Calculated properties

| Crystal | System | Method | Remark | Result |
|---|---|---|---|---|
| monoclinic gallium oxide | N atom occupying an O lattice site complexed with a missing O atom, first O site 4-coordinate by Ga, mean 2.01 Å, second O site 4-coordinate by Ga, mean 2.01 Å, spin-only moments 1 μB (charge +2) and 0 μB (charge +1), charge +2 in a higher-lying local minimum | HSE06 + one-dimensional multiphonon theory | the host also self-traps holes; the repulsion is overstated; such values missed their lab check badly, and real capture can be far faster | direct multiphonon capture cross-section at 300 K (hole capture at charge +1) 6.6e-20 cm²; direct multiphonon capture cross-section at 150 K (hole capture at charge +1) 2.3e-21 cm²; direct multiphonon capture cross-section at 450 K (hole capture at charge +1) 3.1e-19 cm²; direct multiphonon capture coefficient at 300 K (hole capture at charge +1) 4e-13 cm³/s; activation energy of the capture cross-section near 300 K (hole capture at charge +1) 0.11 eV |
| gas-phase dissociative ionization e⁻ + P(NEt2)2(OH) → P(NEt2)2 + OH⁺ + 2 e⁻ | - | r2SCAN-D4//ωB97X-D3(BJ) | not checked against measurements | thermochemical threshold energy at 0 K 16.92 eV |
| InGaZnO4 (amorphous, 6.9 surface OH per nm²) | Sn atom (in C2H7OSn; bonded to O and 2 C, and to O of the surface) of the adsorbed product of the step O-SnMe3* + H2O → O-SnMe2(OH)* + CH4 (earlier: SnMe4 binds at O-H and loses Me as CH4), at a coverage of 0.86/nm² | r2SCAN ΔSCF on r2SCAN+rVV10 geometries | its lab check passed, but had no case like this; one small patch, and a learned potential made the glass; the surface is metastable, as it has a lower form; its calibration, in a metal, may not carry over; the product may have lower forms | core-level Sn 3d5/2 binding energy (from the vacuum level of the adsorbate-free surface, calibrated to one measured line) 491.83 eV |
| bare Rh(111) | ordered monolayer of the phosphonic acid C8H19O3P (R-PO(OH)2 → RPO3* + H2, R = octyl), 3.22 molecules per nm², 1 per cell | rev-vdW-DF2 | this kind of calculation missed its lab check; such changes were mostly too negative | change in work function on coating -0.86 eV |
| amorphous In-Zn mixed oxide with a molar In-to-Zn ratio of 2:1 | In atom (neighbours O at 2.03, 2.07, 2.15, 2.21 and 2.33 Å; nearest metal In at 3.10 Å; 2.47 Å from the defect) at an O vacancy (charge +2; the missing O was bonded to 3 In; nearest metals In at 1.9 Å, In at 2.2 Å, In at 2.5 Å, In at 3.0 Å and In at 3.2 Å) | HSE06 on r2SCAN geometries | such values missed their lab check, which had only other elements; a learned potential made the glass | quadrupole coupling C_Q of ¹¹⁵In -276 MHz; field-gradient asymmetry η 0.33 |
| wurtzite AlN with Ca on 16.7% of the cation sites and Zr on 16.7% of the cation sites | (0001) film at -3% biaxial strain, one quasi-random Al32Ca8Zr8N48 cell, uniform polarization reversal through the layered hexagonal structure | r2SCAN+rVV10 | not checked against measurements | energy of the reversed state relative to the start, with the dopants left in place -15.8 meV per formula unit; spontaneous polarization (half the charge switched along c) 128.3 μC/cm² |
| Si3N4/GaN stack with interfaces on the polar GaN faces | N atom (bonded to 2 Si at 1.73 to 1.74 Å and 1 Ga at 1.88 Å; 2.9 Å from the defect's centre; 1.1 Å into the amorphous Si3N4 from the interface at the Ga face (0001) of GaN) at an N dangling bond (backed by two Si and one Ga) (charge -1; 1.3 Å into the amorphous Si3N4 from the interface at the Ga face (0001) of GaN) in a stack | r2SCAN ΔSCF on HSE06 geometries | atoms' shifts narrowly missed their lab check; one small model of the interface | core-level N 1s binding-energy shift (relative to the same atom without the defect) -0.55 eV |
| gaseous MoCl4(thf)2⁺ | doublet, cation of: tetrachlorobis(tetrahydrofuran)molybdenum | ωB97X-D3(BJ) | - | Mo-Cl distance (center to ligand) 2.276 Å; Mo-O distance (center to ligand) 2.029 Å; smallest Cl-Mo-Cl angle 89 degrees; largest Cl-Mo-Cl angle 180 degrees; Cl-Mo-O angle 90 degrees; O-Mo-O angle 180 degrees |